Calculated properties

## bismuth oxyselenide (Bi₂O₂Se) (space group #139), neutral bismuth vacancy (VBi), 25-atom simulation cell
DFT (r2SCAN) results
theoretical widest gap near the Fermi level: 1.564 eV
theoretical gap between filled and empty levels: 0.000 eV

## beta-elemental tin(100) surface, thickness t = 17.3 Å
DFT-PBEsol results
remark: doubtful: it includes the strain energy of another functional's geometry
surface energy: 0.51 J/m²
measured: Sn (I41/amd): mean surface energy = 0.685 J/m² (in Sn vapour, wire stretching)

## MgCu₃(112̄0) surface (space group #166), thickness t = 8.1 Å
DFT-PBEsol results
theoretical band gap: 0.00 eV

## Hf₈C₅ (space group #166)
DFT-PBEsol results
density of states within about 0.4 eV of the Fermi level: 0.395 states/eV per atom

## WTaO₄ (space group #113)
optB88-vdW results
density of states within about 0.4 eV of the Fermi level: 0.370 states/eV per atom

## LiMg7 (space group P-6m2)
DFT-PBEsol results
volume: 22.1 Å³ per atom

## dititanium nitride (Ti₂N) (space group #166), (112̄0) slab, thickness t = 4.5 Å
DFT-PBEsol results
mean distance to the nearest neighbour: 1.957 Å
distance between the film's outermost nuclei: 2.907 Å
shortest distance between two atoms: 1.918 Å

## spinel zinc indate, neutral copper in an interstitial position (Cuᵢ), 28-atom simulation cell
DFT-PBE results
largest shift of a host atom: 1.282 Å

## LaMnSi₂ (space group #63), neutral silicon vacancy (VSi) (3-fold site), 32-site supercell, all Δμ = 0 relative to the elemental phases
LAK results
remark: doubtful: it includes the strain energy of another functional's geometry
defect formation energy: 0.26 eV

## InAl₂As₃ (space group #156), neutral indium vacancy (VIn), 24-site supercell, all Δμ = 0 relative to the elemental phases
PBE+D3(BJ) results
remark: doubtful: it includes the strain energy of another functional's geometry
defect formation energy: 2.27 eV

## niobium(III) nitride (NbN), film with its surfaces parallel to the (112̄0) planes, slab thickness of about 9 Å
DFT (LDA) results
work function: 4.35 eV

## Bi2Sb2SeTe5 (space group Pm), sheet, 2 layers
PBE+D3(BJ) results
cleavage energy: 0.45 J/m²